DFT results

r2SCAN+D4 run on PtGeI6 in R-3, no. 148 finished: density = 5.41 g/cm3
r2SCAN run on YAg3 in I4/mmm, no. 139 finished: shear modulus = 21 GPa, Young's modulus of elasticity = 59 GPa
r2SCAN run on Sr9Ni in R3m, no. 160, spin polarisation off finished: density = 2.77 g/cm3, cohesive energy = 2.06 eV atom⁻¹, N(EF) = 0.844 per eV per atom
r2SCAN+rVV10 run on KLaS2 in R-3m finished: formation energy = -2.21 eV atom⁻¹
r2SCAN+rVV10 run on BaGa2SnS6 in P1, no. 1 finished: magnetic moment per atom = 0.00 μ_B/atom
r2SCAN+U run on Na2CoCl4 (sodium tetrachlorocobaltate) in Fd-3m, no. 227 finished: magnetic moment per atom = 0.00 μ_B/atom
diffusion Monte Carlo on cohesion (with LDA's fixed nodes) run on tetragonal potassium azide finished: DMC cohesive energy = 3.88 eV atom⁻¹
r2SCAN+rVV10 run on AgGaSnSe4 in I-4, no. 82 finished: formation energy = -0.47 eV atom⁻¹
PBE run on dolomite-type TmCr(BO3)2 finished: density = 5.52 g/cm3, formation energy with respect to competing phases = 15 meV/atom
r2SCAN+U run on Mg6MnO8 in Fm-3m finished: density = 3.73 g/cm3, formation energy with respect to competing phases = -13 meV/atom
r2SCAN run on LiBaMnSb2 in I-4m2, no. 119 finished: formation energy = -0.81 eV atom⁻¹
r2SCAN+U run on MnSiF6 (manganese fluorosilicate) in P2_1/c, no. 14 finished: mean atomic volume = 12.3 A^3/atom